According to r²SCAN, Cs2SrCdBi2 (space group P-4m2, No. 115) (with the lattice vectors of Cs2SrMgBi2) (remark: without LO-TO splitting) has a highest phonon wavenumber at q = 0 (without LO–TO splitting) of 137 cm^-1.
At the r²SCAN level, Cu2GeSTe2 (space group Imm2, No. 44) (uniaxially strained by -1.5% along [001]) (remark: without LO-TO splitting) shows a highest phonon wavenumber at q = 0 (without LO–TO splitting) of 285 cm^-1.
At the HSE06 level, Ga2Al2N3P (space group P3m1, No. 156) (+0.8% (0001) biaxial strain) (remark: without LO-TO splitting) shows a highest phonon wavenumber at q = 0 (without LO–TO splitting) of 753 cm^-1.
At the rev-vdW-DF2 level, Zr2AgCd (space group P4/mmm, No. 123) (remark: without LO-TO splitting) shows a highest phonon wavenumber at q = 0 (without LO–TO splitting) of 173 cm^-1.
According to r²SCAN, RbCdSbBr3Cl3 (space group P1, No. 1) (uniaxially strained by -0.8% along [100]) (remark: without LO-TO splitting) has a highest phonon wavenumber at q = 0 (without LO–TO splitting) of 229 cm^-1.
According to r²SCAN, GaAl3P2As2 (space group Amm2) (at 6 GPa) (remark: without LO-TO splitting) has a highest phonon wavenumber at q = 0 (without LO–TO splitting) of 462 cm^-1.
At the HSE06 level, ScMnRhPt (space group F-43m) (remark: without LO-TO splitting) shows a highest phonon wavenumber at q = 0 (without LO–TO splitting) of 253 cm^-1.
According to r2SCAN+D3(BJ), Kr (space group Pm-3n, No. 223) (6 GPa) (remark: without LO-TO splitting) has a highest phonon wavenumber at q = 0 (without LO–TO splitting) of 186 cm^-1.